Calculated properties

| formula | symmetry | system | functional | remark | result | measured |
|---|---|---|---|---|---|---|
| Sr$_2$YScAg$_2$S$_2$Se$_4$ | C2/m, #12 | - | DFT (PBEsol) | - | speed of sound (longitudinal, polycrystalline) 4.254 km/s; transverse acoustic velocity v$_T$ in polycrystalline form 2.392 km/s; Debye characteristic temperature from elastic data 279.3 K | - |
| minium (lead tetroxide) | - | - | r2SCAN+rVV10 | - | heat of formation -1.20 eV/atom | formation enthalpy -176 kcal/mol (298 K) |
| RbBS$_3$ | P2$_1$/c, #14 | - | HISS | - | calculated smallest valence-to-conduction band gap at the same k-point 4.135 eV | - |
| HfPtGa$_6$ | R$\bar{3}$m, #166 | - | HSE06 hybrid DFT | - | bulk modulus K 96 GPa | - |
| ScHfZn$_2$ | Fm$\bar{3}$m, #225 | (110) facet, 6.9 Å thick | PET-OMAD-S (machine-learned potential) | - | surface energy σ 1.59 J m-2 | - |
| Mg$_5$Rh$_6$Cu | Immm, #71 | (001) facet, 19.4 Å thick | HSE06 hybrid DFT | - | density of states N(E) averaged over approximately E$_F$ ± 0.2 eV 0.518 states/eV per atom | - |
| Ga$_4$AlSb$_5$ | I$\bar{4}$, #82 | (100) facet, 9.7 Å thick | HSE06 hybrid DFT | doubtful: it includes the strain energy of another functional's geometry | surface energy σ 0.76 J m-2 | - |
| InSn | Pmmn, #59 | zinc-on-indium substitution (Zn$_{\mathrm{In}}$), 6.25% Zn doping | DFT-LDA | - | density of states N(E) averaged over approximately E$_F$ ± 0.4 eV 0.461 states/eV per atom | - |